Computed values

With PET-OMat-S (machine-learned potential), we obtain for the Ta-Mo compound TaMo6 (space group R-3m, No. 166) a compression modulus of 242 GPa.

With HSE06 hybrid DFT, we obtain for the Ir-Ag-Au-Sn compound Ir2AgAuSn8 (space group I4/mmm, No. 139) (sheared by +2.25% between the [001] and [100] axes) a calculated band gap of 0.00 eV.